Computed values

When Ga-site Ge at the Ga core of the 90° Lomer dislocation in As1 Ga1 [F-43m] (Burgers vector 1/2⟨110⟩, line along ⟨110⟩, glide plane (001), core structure: 5/7 ring, one defect per 16.0 Å of line) is calculated with DFT-r2SCAN (remark: the crystal between the cell's cores is strongly sheared), the nearest-neighbor distance of Ge in bulk, q = +1 is 2.46 angstrom and the Löwdin atomic charge on Ge in the bulk (q = +1) is 0.25 e.
When Ge interstitial at the 90° Shockley partial dislocation in Si [Fd-3m] (Burgers vector 1/6⟨112⟩, line along ⟨110⟩, glide plane (111), core structure: glide set, with the double-period reconstruction, one defect per 15.4 Å of line) is calculated with DFT-r2SCAN, the nearest-neighbor distance of Ge in bulk, q = +2 is 2.49 angstrom and the Löwdin atomic charge on Ge in the bulk (q = +2) is 0.24 e.